Calculated properties

formula  symmetry  system  theory  result
Na$_{2}$LiMnH$_{6}$  P$\bar{3}$m1, No. 164  -  PET-OMat-S (machine-learned potential)  elastic stiffness c44 3.44 GPa; Poisson's ratio (Voigt–Reuss–Hill average) 0.294; longitudinal sound speed in the polycrystalline material 4.605 km s⁻¹; polycrystalline transverse sound velocity 2.489 km s⁻¹; Θ$_{D}$ (elastic) 367.0 K
SrRu$_{2}$Ga$_{5}$  Immm, No. 71  +4.5% shear strain between [010] and [100]  HISS  near-Fermi-level density of states (DOS, window half-width ≈ 0.2 eV) 0.396 states/eV per atom; energy relative to the unstrained structure 5.711 meV per atom; σ$_{shear}$ 2.169 GPa
BaSrTi$_{2}$Sn$_{4}$O$_{12}$  I4mm, No. 107  -1% biaxial strain in the (001) plane  M06-2X  computed min. direct gap 6.695 eV
FePd$_{6}$Sb  P4/mmm, No. 123  +3% biaxial strain in the (001) plane  PBEsol  mean atomic volume 15.3 Å^3/atom